Simulation summary

Calculations on GaTe in I4/mcm with PBE yield an E$_f$ of -0.2 eV/atom. As measured, GaTe (C2/m) has a formation enthalpy of -78 kJ/mol (298 K, calorimetry).
With LDA, we obtain for MoReS4 in Cm (remark: doubtful: it includes the strain energy of another functional's geometry) an E$_f$ of -0.8 eV/atom.
With LDA, we obtain for O$_2$Si in C222$_1$, no. 20 an E$_f$ of -3.1 eV/atom. As measured, O2Si (alpha quartz, P3121) has a formation enthalpy of -910.94 kJ/mol.
With PBEsol, we obtain for ordered Sn$_{0.5}$Si$_{0.5}$O$_2$ in Pmn2$_1$, no. 31 an E$_f$ of -2.2 eV/atom.